Relaxed structures from a DFT study of the reaction PH2C(CH3)3(g) → PHC(CH3)3* + H* (dissociative adsorption; PHC(CH3)3 goes to the Si rest atom and H to the Si adatom) at an adatom and the nearest rest atom (bare Si and bare Si) on clean Si(111)-2×2 with adatoms

They can include metastable forms and reference structures, such as a clean host or a free molecule. Learned potentials proposed many of the starting structures, and made any amorphous part.

A slab (C4H23PSi99), relaxed in r2SCAN+rVV10 with the first 36 atoms held:
127
Lattice="13.3149 0 0 6.6575 11.5311 0 0 0 30" pbc="T T F"
H 0 0 6
H 6.657 0 6
H 3.329 1.922 6
H 9.986 1.922 6
H 6.658 3.844 6
H 13.315 3.844 6
H 3.329 5.766 6
H 9.986 5.766 6
H 6.657 7.687 6
H 13.315 7.687 6
H 9.986 9.609 6
H 16.644 9.609 6
Si 0 0 7.49
Si 6.657 0 7.49
Si 3.329 1.922 7.49
Si 9.986 1.922 7.49
Si 6.658 3.844 7.49
Si 13.315 3.844 7.49
Si 3.329 5.766 7.49
Si 9.986 5.766 7.49
Si 6.657 7.687 7.49
Si 13.315 7.687 7.49
Si 9.986 9.609 7.49
Si 16.644 9.609 7.49
Si 2.219 0 8.275
Si 8.877 0 8.275
Si 5.548 1.922 8.275
Si 12.205 1.922 8.275
Si 2.219 3.844 8.275
Si 8.877 3.844 8.275
Si 5.548 5.766 8.275
Si 12.205 5.766 8.275
Si 8.877 7.687 8.275
Si 15.534 7.687 8.275
Si 5.548 9.609 8.275
Si 12.205 9.609 8.275
Si 2.211 0.003 10.636
Si 5.548 1.922 10.586
Si 12.21 1.923 10.639
Si 15.528 3.837 10.638
Si 8.878 3.852 10.636
Si 5.557 5.767 10.638
Si 12.203 5.766 10.588
Si 8.873 7.684 10.639
Si 15.533 7.689 10.636
Si 5.548 9.612 10.588
Si 12.21 9.606 10.637
Si 15.535 11.526 10.637
Si 4.447 0.022 11.385
Si 7.743 1.925 11.385
Si 4.45 3.824 11.39
Si 11.111 3.869 11.402
Si 14.399 5.764 11.395
Si 4.453 7.709 11.396
Si 11.107 7.664 11.4
Si 7.738 9.608 11.402
Si 14.427 9.606 11.445
Si 17.768 11.509 11.401
Si 1.108 1.92 11.459
Si 7.769 5.766 11.459
Si 4.462 0.044 13.732
Si 7.717 1.923 13.732
Si 4.47 3.788 13.747
Si 14.405 1.919 13.837
Si 11.127 3.91 13.752
Si 7.78 5.781 13.837
Si 14.339 5.763 13.752
Si 11.123 7.625 13.75
Si 4.483 7.759 13.752
Si 7.694 9.615 13.752
Si 14.439 9.585 13.816
Si 17.794 11.476 13.751
Si 9.996 1.925 14.211
Si 16.636 5.777 14.165
Si 9.978 9.602 14.211
Si 3.315 1.917 14.617
Si 6.668 3.853 14.618
Si 13.326 11.512 14.575
Si 0.001 0.003 14.679
Si 13.312 3.837 14.667
Si 9.983 5.766 14.679
Si 6.664 7.686 14.668
Si 13.311 7.691 14.656
Si 16.643 9.615 14.656
Si 16.637 5.783 16.446
Si 9.999 1.933 16.483
Si 9.97 9.604 16.483
Si 3.286 1.897 17.023
Si 6.7 3.87 17.023
Si 13.345 11.48 16.955
Si 13.208 3.953 17.072
Si 10.118 5.784 17.08
Si 13.229 7.568 17.057
Si 6.618 7.835 17.073
Si 16.791 9.624 17.058
Si 19.891 11.427 17.08
Si 8.99 0.125 17.617
Si 5.556 1.909 17.588
Si 12.059 1.916 17.635
Si 15.556 3.985 17.58
Si 5.417 5.818 17.583
Si 15.573 7.621 17.553
Si 8.956 7.812 17.636
Si 12.04 9.574 17.615
Si 9.007 3.731 17.653
Si 8.91 11.361 17.653
Si 12.202 5.771 18.175
Si 18.861 9.615 18.175
Si 16.613 5.815 18.866
Si 9.999 1.912 19.07
Si 9.989 9.594 19.072
P 5.835 1.435 19.81
H 5.342 0.127 20.012
H 7.222 1.281 20.028
H 3.381 3.02 20.281
H 5.604 4.332 20.322
H 3.243 1.492 21.17
C 3.705 2.483 21.175
C 5.88 3.78 21.223
C 5.229 2.397 21.262
H 6.97 3.715 21.267
H 3.328 3.027 22.044
H 5.54 4.358 22.085
C 5.658 1.631 22.518
H 5.217 0.633 22.553
H 6.743 1.539 22.586
H 5.312 2.183 23.396

A slab (C4H23PSi99), relaxed in r2SCAN+rVV10 with the first 36 atoms held:
127
Lattice="13.3149 0 0 6.6575 11.5311 0 0 0 30" pbc="T T F"
H 0 0 6
H 6.657 0 6
H 3.329 1.922 6
H 9.986 1.922 6
H 6.658 3.844 6
H 13.315 3.844 6
H 3.329 5.766 6
H 9.986 5.766 6
H 6.657 7.687 6
H 13.315 7.687 6
H 9.986 9.609 6
H 16.644 9.609 6
Si 0 0 7.49
Si 6.657 0 7.49
Si 3.329 1.922 7.49
Si 9.986 1.922 7.49
Si 6.658 3.844 7.49
Si 13.315 3.844 7.49
Si 3.329 5.766 7.49
Si 9.986 5.766 7.49
Si 6.657 7.687 7.49
Si 13.315 7.687 7.49
Si 9.986 9.609 7.49
Si 16.644 9.609 7.49
Si 2.219 0 8.275
Si 8.877 0 8.275
Si 5.548 1.922 8.275
Si 12.205 1.922 8.275
Si 2.219 3.844 8.275
Si 8.877 3.844 8.275
Si 5.548 5.766 8.275
Si 12.205 5.766 8.275
Si 8.877 7.687 8.275
Si 15.534 7.687 8.275
Si 5.548 9.609 8.275
Si 12.205 9.609 8.275
Si 2.211 0.004 10.635
Si 5.548 1.922 10.587
Si 12.211 1.923 10.639
Si 15.529 3.838 10.638
Si 8.877 3.852 10.635
Si 5.556 5.767 10.638
Si 12.205 5.766 10.59
Si 8.873 7.683 10.639
Si 15.534 7.687 10.634
Si 5.548 9.61 10.59
Si 12.211 9.606 10.636
Si 15.534 11.525 10.636
Si 4.446 0.021 11.382
Si 7.745 1.925 11.382
Si 4.45 3.824 11.391
Si 11.109 3.866 11.4
Si 14.399 5.764 11.397
Si 4.452 7.709 11.397
Si 11.106 7.665 11.401
Si 7.741 9.609 11.399
Si 14.428 9.603 11.444
Si 17.767 11.512 11.4
Si 1.109 1.92 11.458
Si 7.768 5.765 11.458
Si 4.463 0.045 13.73
Si 7.716 1.923 13.73
Si 4.469 3.791 13.744
Si 14.351 5.76 13.749
Si 4.481 7.748 13.749
Si 14.41 1.917 13.836
Si 11.134 3.905 13.752
Si 7.779 5.776 13.836
Si 11.131 7.62 13.754
Si 7.695 9.607 13.752
Si 14.442 9.58 13.815
Si 17.794 11.467 13.753
Si 9.998 1.919 14.2
Si 16.64 5.772 14.19
Si 9.982 9.597 14.2
Si 3.32 1.918 14.617
Si 6.666 3.85 14.618
Si 13.328 11.509 14.561
Si 0.005 -0.001 14.67
Si 13.318 3.836 14.663
Si 9.984 5.761 14.67
Si 6.663 7.681 14.662
Si 13.317 7.686 14.656
Si 16.644 9.607 14.656
Si 10.005 1.921 16.481
Si 3.328 5.766 16.469
Si 9.979 9.593 16.482
Si 13.346 11.478 16.939
Si 3.289 1.91 17.019
Si 6.688 3.873 17.019
Si 13.236 3.949 17.064
Si 10.133 5.773 17.073
Si 13.256 7.551 17.057
Si 6.606 7.809 17.062
Si 16.792 9.593 17.056
Si 19.893 11.407 17.072
Si 8.992 0.094 17.596
Si 5.559 1.903 17.582
Si 12.088 1.911 17.604
Si 8.996 3.735 17.629
Si 15.572 3.989 17.61
Si 5.404 5.806 17.61
Si 15.591 7.589 17.574
Si 8.945 7.784 17.604
Si 12.067 9.556 17.597
Si 8.911 11.373 17.63
Si 12.214 5.758 18.168
Si 5.55 9.597 18.169
Si 10.009 1.905 19.006
Si 16.619 5.809 18.973
Si 9.989 9.581 19.007
P 5.831 1.424 19.804
H 5.295 0.133 20.011
H 7.213 1.22 20.01
H 3.415 3.057 20.318
H 5.651 4.336 20.31
H 3.272 1.538 21.223
C 3.751 2.52 21.208
H 7.039 3.693 21.208
C 5.95 3.778 21.199
C 5.275 2.407 21.262
H 3.406 3.079 22.082
H 5.649 4.362 22.073
C 5.719 1.64 22.511
H 5.265 0.648 22.561
H 6.804 1.531 22.556
H 5.401 2.2 23.394

A slab (C4H23PSi99, net moment 2 μB), relaxed in r2SCAN+rVV10 with the first 36 atoms held:
127
Lattice="13.3149 0 0 6.6575 11.5311 0 0 0 30" pbc="T T F"
H 0 0 6
H 6.657 0 6
H 3.329 1.922 6
H 9.986 1.922 6
H 6.658 3.844 6
H 13.315 3.844 6
H 3.329 5.766 6
H 9.986 5.766 6
H 6.657 7.687 6
H 13.315 7.687 6
H 9.986 9.609 6
H 16.644 9.609 6
Si 0 0 7.49
Si 6.657 0 7.49
Si 3.329 1.922 7.49
Si 9.986 1.922 7.49
Si 6.658 3.844 7.49
Si 13.315 3.844 7.49
Si 3.329 5.766 7.49
Si 9.986 5.766 7.49
Si 6.657 7.687 7.49
Si 13.315 7.687 7.49
Si 9.986 9.609 7.49
Si 16.644 9.609 7.49
Si 2.219 0 8.275
Si 8.877 0 8.275
Si 5.548 1.922 8.275
Si 12.205 1.922 8.275
Si 2.219 3.844 8.275
Si 8.877 3.844 8.275
Si 5.548 5.766 8.275
Si 12.205 5.766 8.275
Si 8.877 7.687 8.275
Si 15.534 7.687 8.275
Si 5.548 9.609 8.275
Si 12.205 9.609 8.275
Si 2.211 0.003 10.636
Si 5.548 1.922 10.587
Si 12.21 1.923 10.639
Si 15.528 3.837 10.638
Si 8.878 3.852 10.636
Si 5.557 5.767 10.638
Si 12.204 5.766 10.588
Si 8.873 7.684 10.639
Si 15.533 7.689 10.636
Si 5.548 9.611 10.588
Si 12.21 9.606 10.637
Si 15.535 11.526 10.637
Si 4.447 0.022 11.385
Si 7.743 1.925 11.385
Si 4.45 3.824 11.39
Si 11.111 3.868 11.401
Si 14.399 5.764 11.396
Si 4.452 7.709 11.396
Si 11.108 7.664 11.4
Si 7.738 9.608 11.402
Si 14.426 9.606 11.445
Si 17.768 11.509 11.4
Si 1.108 1.92 11.459
Si 7.769 5.766 11.459
Si 4.462 0.045 13.732
Si 7.717 1.924 13.732
Si 4.469 3.79 13.747
Si 14.404 1.919 13.837
Si 11.127 3.91 13.752
Si 7.779 5.782 13.837
Si 14.341 5.763 13.752
Si 11.124 7.625 13.75
Si 4.482 7.759 13.752
Si 7.693 9.615 13.752
Si 14.438 9.585 13.817
Si 17.793 11.476 13.75
Si 9.996 1.925 14.211
Si 16.637 5.777 14.171
Si 9.978 9.603 14.211
Si 3.315 1.918 14.618
Si 6.668 3.854 14.618
Si 13.325 11.513 14.574
Si 0.001 0.003 14.678
Si 13.312 3.838 14.668
Si 9.983 5.766 14.677
Si 6.664 7.686 14.668
Si 13.311 7.691 14.656
Si 16.642 9.615 14.656
Si 9.998 1.934 16.483
Si 16.633 5.784 16.452
Si 9.969 9.605 16.483
Si 3.284 1.901 17.023
Si 6.698 3.872 17.023
Si 13.344 11.481 16.954
Si 13.209 3.954 17.074
Si 10.117 5.785 17.078
Si 13.231 7.568 17.059
Si 6.615 7.834 17.074
Si 16.789 9.622 17.059
Si 19.89 11.428 17.079
Si 8.989 0.125 17.615
Si 5.554 1.91 17.587
Si 12.058 1.917 17.635
Si 15.555 3.987 17.587
Si 5.413 5.819 17.587
Si 15.574 7.619 17.559
Si 8.954 7.812 17.634
Si 12.04 9.575 17.615
Si 9.005 3.732 17.651
Si 8.909 11.363 17.651
Si 12.201 5.772 18.174
Si 18.859 9.616 18.174
Si 16.615 5.815 18.881
Si 9.997 1.913 19.068
Si 9.988 9.595 19.068
P 5.829 1.434 19.809
H 5.299 0.141 20.02
H 7.213 1.24 20.018
H 3.408 3.053 20.299
H 5.645 4.342 20.295
H 3.263 1.547 21.224
C 3.74 2.53 21.199
H 7.025 3.712 21.212
C 5.935 3.793 21.193
C 5.264 2.421 21.261
H 3.388 3.099 22.063
H 5.625 4.385 22.058
C 5.704 1.663 22.517
H 5.251 0.672 22.572
H 6.789 1.557 22.568
H 5.38 2.23 23.394

A slab (C4H23PSi99), relaxed in r2SCAN+rVV10 with the first 36 atoms held:
127
Lattice="13.3149 0 0 6.6575 11.5311 0 0 0 30" pbc="T T F"
H 0 0 6
H 6.657 0 6
H 3.329 1.922 6
H 9.986 1.922 6
H 6.658 3.844 6
H 13.315 3.844 6
H 3.329 5.766 6
H 9.986 5.766 6
H 6.657 7.687 6
H 13.315 7.687 6
H 9.986 9.609 6
H 16.644 9.609 6
Si 0 0 7.49
Si 6.657 0 7.49
Si 3.329 1.922 7.49
Si 9.986 1.922 7.49
Si 6.658 3.844 7.49
Si 13.315 3.844 7.49
Si 3.329 5.766 7.49
Si 9.986 5.766 7.49
Si 6.657 7.687 7.49
Si 13.315 7.687 7.49
Si 9.986 9.609 7.49
Si 16.644 9.609 7.49
Si 2.219 0 8.275
Si 8.877 0 8.275
Si 5.548 1.922 8.275
Si 12.205 1.922 8.275
Si 2.219 3.844 8.275
Si 8.877 3.844 8.275
Si 5.548 5.766 8.275
Si 12.205 5.766 8.275
Si 8.877 7.687 8.275
Si 15.534 7.687 8.275
Si 5.548 9.609 8.275
Si 12.205 9.609 8.275
Si 2.212 0.003 10.635
Si 5.548 1.922 10.587
Si 12.211 1.923 10.639
Si 15.529 3.837 10.637
Si 8.877 3.853 10.635
Si 5.556 5.767 10.637
Si 12.204 5.767 10.59
Si 8.873 7.684 10.639
Si 15.534 7.687 10.634
Si 5.549 9.611 10.59
Si 12.21 9.606 10.636
Si 15.534 11.524 10.636
Si 4.447 0.021 11.383
Si 7.745 1.925 11.382
Si 4.45 3.824 11.39
Si 11.109 3.866 11.4
Si 14.399 5.764 11.396
Si 4.453 7.709 11.396
Si 11.106 7.665 11.402
Si 7.741 9.609 11.401
Si 14.427 9.603 11.443
Si 17.767 11.512 11.4
Si 1.109 1.92 11.457
Si 7.769 5.765 11.459
Si 4.461 0.043 13.729
Si 7.714 1.922 13.73
Si 4.468 3.789 13.743
Si 14.348 5.76 13.748
Si 4.483 7.75 13.749
Si 14.41 1.916 13.835
Si 11.133 3.907 13.753
Si 7.779 5.776 13.837
Si 11.129 7.623 13.755
Si 7.697 9.607 13.753
Si 14.44 9.58 13.814
Si 17.795 11.468 13.754
Si 9.998 1.92 14.197
Si 16.639 5.773 14.182
Si 9.981 9.598 14.209
Si 3.319 1.917 14.617
Si 6.665 3.849 14.616
Si 13.326 11.508 14.562
Si 0.005 -0.001 14.672
Si 13.318 3.835 14.66
Si 9.984 5.762 14.673
Si 6.664 7.681 14.665
Si 13.316 7.686 14.657
Si 16.643 9.607 14.653
Si 10.007 1.921 16.479
Si 16.643 5.768 16.461
Si 9.981 9.594 16.489
Si 13.34 11.472 16.939
Si 3.288 1.903 17.018
Si 6.688 3.868 17.018
Si 13.233 3.95 17.061
Si 10.13 5.78 17.076
Si 13.249 7.556 17.058
Si 6.615 7.812 17.066
Si 16.794 9.596 17.054
Si 6.586 11.406 17.075
Si 8.987 0.094 17.59
Si 5.557 1.899 17.583
Si 12.091 1.908 17.601
Si 8.997 3.738 17.627
Si 15.572 3.986 17.601
Si 5.408 5.808 17.6
Si 15.587 7.594 17.566
Si 8.951 7.794 17.621
Si 12.061 9.557 17.611
Si 8.916 11.368 17.643
Si 12.214 5.759 18.168
Si 5.551 9.598 18.167
Si 16.62 5.81 18.945
Si 10.007 1.905 18.993
Si 9.992 9.585 19.052
P 5.804 1.405 19.806
H 5.186 0.152 20.025
H 7.171 1.115 20.01
H 3.462 3.115 20.324
H 5.742 4.331 20.261
H 7.126 3.652 21.137
C 3.797 2.603 21.229
C 6.041 3.778 21.153
H 3.284 1.641 21.293
C 5.317 2.435 21.257
H 5.783 4.388 22.023
H 3.491 3.209 22.085
H 6.836 1.534 22.545
C 5.754 1.676 22.513
H 5.27 0.701 22.589
H 5.467 2.264 23.389

A slab (C4H23PSi99, net moment 2 μB), relaxed in r2SCAN+rVV10 with the first 36 atoms held:
127
Lattice="13.3149 0 0 6.6575 11.5311 0 0 0 30" pbc="T T F"
H 0 0 6
H 6.657 0 6
H 3.329 1.922 6
H 9.986 1.922 6
H 6.658 3.844 6
H 13.315 3.844 6
H 3.329 5.766 6
H 9.986 5.766 6
H 6.657 7.687 6
H 13.315 7.687 6
H 9.986 9.609 6
H 16.644 9.609 6
Si 0 0 7.49
Si 6.657 0 7.49
Si 3.329 1.922 7.49
Si 9.986 1.922 7.49
Si 6.658 3.844 7.49
Si 13.315 3.844 7.49
Si 3.329 5.766 7.49
Si 9.986 5.766 7.49
Si 6.657 7.687 7.49
Si 13.315 7.687 7.49
Si 9.986 9.609 7.49
Si 16.644 9.609 7.49
Si 2.219 0 8.275
Si 8.877 0 8.275
Si 5.548 1.922 8.275
Si 12.205 1.922 8.275
Si 2.219 3.844 8.275
Si 8.877 3.844 8.275
Si 5.548 5.766 8.275
Si 12.205 5.766 8.275
Si 8.877 7.687 8.275
Si 15.534 7.687 8.275
Si 5.548 9.609 8.275
Si 12.205 9.609 8.275
Si 2.211 0.003 10.636
Si 5.548 1.922 10.586
Si 12.21 1.923 10.639
Si 15.528 3.837 10.638
Si 8.878 3.853 10.636
Si 5.557 5.767 10.638
Si 12.204 5.766 10.588
Si 8.873 7.684 10.639
Si 15.533 7.689 10.636
Si 5.548 9.611 10.588
Si 12.21 9.606 10.637
Si 15.535 11.526 10.637
Si 4.447 0.022 11.385
Si 7.744 1.925 11.385
Si 4.45 3.824 11.39
Si 11.111 3.868 11.401
Si 14.399 5.764 11.396
Si 4.452 7.709 11.396
Si 11.107 7.664 11.4
Si 7.738 9.608 11.401
Si 14.426 9.606 11.445
Si 17.768 11.509 11.4
Si 1.108 1.92 11.459
Si 7.769 5.766 11.459
Si 4.461 0.045 13.732
Si 7.717 1.924 13.732
Si 4.469 3.789 13.747
Si 14.405 1.92 13.837
Si 11.127 3.91 13.752
Si 7.779 5.782 13.837
Si 14.34 5.763 13.752
Si 11.124 7.625 13.75
Si 4.482 7.759 13.752
Si 7.693 9.615 13.752
Si 14.438 9.585 13.817
Si 17.793 11.476 13.75
Si 9.996 1.925 14.211
Si 16.637 5.778 14.17
Si 9.978 9.602 14.21
Si 3.315 1.918 14.618
Si 6.668 3.854 14.617
Si 13.325 11.513 14.574
Si 0.001 0.003 14.677
Si 13.312 3.838 14.668
Si 9.983 5.766 14.677
Si 6.664 7.686 14.668
Si 13.311 7.691 14.656
Si 16.642 9.615 14.656
Si 9.998 1.934 16.483
Si 16.632 5.784 16.451
Si 9.969 9.606 16.483
Si 3.285 1.902 17.023
Si 6.698 3.872 17.022
Si 13.343 11.481 16.954
Si 13.209 3.954 17.074
Si 10.117 5.785 17.078
Si 13.231 7.568 17.058
Si 6.614 7.834 17.074
Si 16.789 9.623 17.058
Si 19.89 11.428 17.078
Si 8.989 0.125 17.614
Si 5.555 1.911 17.587
Si 12.058 1.918 17.635
Si 15.555 3.987 17.587
Si 5.413 5.819 17.585
Si 15.574 7.619 17.558
Si 8.953 7.812 17.634
Si 12.041 9.575 17.615
Si 9.006 3.732 17.651
Si 8.909 11.364 17.651
Si 12.201 5.772 18.174
Si 18.859 9.616 18.174
Si 16.615 5.816 18.88
Si 9.997 1.913 19.067
Si 9.987 9.594 19.065
P 5.827 1.434 19.81
H 5.255 0.162 20.033
H 7.205 1.193 20.009
H 3.454 3.108 20.319
H 5.716 4.354 20.272
C 3.79 2.594 21.222
H 7.101 3.696 21.162
C 6.014 3.804 21.168
H 3.29 1.623 21.273
C 5.311 2.449 21.26
H 5.738 4.408 22.036
H 3.467 3.187 22.082
C 5.754 1.694 22.517
H 5.281 0.712 22.589
H 6.837 1.565 22.552
H 5.456 2.275 23.394
